Calculated properties

Formula  Symmetry  Functional  Remark  Result
Ga8 S3 Te5  Pm, monoclinic  PET-OMAD-S+D3(BJ) (machine-learned potential)  -  highest Γ-point phonon frequency of the simulation cell 322.3 cm-1
Ag3AuGa3  Amm2  MACE-MPA-0 (machine-learned potential)  -  highest Γ-point phonon frequency of the simulation cell 136.7 cm-1
Be1 S2 Zn1  Cm, monoclinic  PBEsol  -  highest Γ-point phonon frequency of the simulation cell 573.9 cm-1
Cl4 Cr1 I2 V1  C2/m, monoclinic  rVV10  not the ground state  highest Γ-point phonon frequency of the simulation cell 344.0 cm-1; maximum local spin moment 2.730 Bohr magnetons
Ba1 La1 O6 Sr1 Ta1  Cm, monoclinic  MACE-MPA-0+D3(BJ) (machine-learned potential)  -  highest Γ-point phonon frequency of the simulation cell 746.7 cm-1
Rb3 Se1 Te2  P3, trigonal  PBEsol  -  highest Γ-point phonon frequency of the simulation cell 201.0 cm-1
PbSrHfS4  Cmmm  PET-OMat-S (machine-learned potential)  -  highest Γ-point phonon frequency of the simulation cell 470.2 cm-1
Cd8 O2 S3 Se1 Te2  Pmm2, orthorhombic  SevenNet-0 (machine-learned potential)  -  highest Γ-point phonon frequency of the simulation cell 333.4 cm-1
Sn4Cd4S4TeSe3  Fmm2  MACE-MPA-0 (machine-learned potential)  -  highest Γ-point phonon frequency of the simulation cell 215.3 cm-1; enthalpy of mixing ΔH_mix from the Pmmn end members SnCdSSe and SnCdSTe 3.467 meV per atom
Al4 Nb3 Ni16 Ta1  P-43m, cubic  PET-OMat-S (machine-learned potential)  -  highest Γ-point phonon frequency of the simulation cell 418.6 cm-1
Co1 In12 Ni3  Amm2, orthorhombic  PET-OMat-S (machine-learned potential)  -  highest Γ-point phonon frequency of the simulation cell 215.5 cm-1; enthalpy of mixing ΔH_mix from the P42/mnm end members CoIn3 and NiIn3 0.600 meV per atom
Ba2Pb2HfZr3O12  P-4m2  PBEsol  -  highest Γ-point phonon frequency of the simulation cell 819.4 cm-1
B7 C1 La1  P-6m2, hexagonal  MACE-MPA-0 (machine-learned potential)  -  highest Γ-point phonon frequency of the simulation cell 1032 cm-1
calcite-type scandium borate  -  PBEsol  -  highest Γ-point phonon frequency of the simulation cell 1220 cm-1
Ge6 S1 Se6 Sn2 Te1  Imm2, orthorhombic  PBEsol  -  highest Γ-point phonon frequency of the simulation cell 216.0 cm-1
Au1 Cu2 Ti1  Fm-3m, cubic  EAM (force field)  -  highest Γ-point phonon frequency of the simulation cell 245.2 cm-1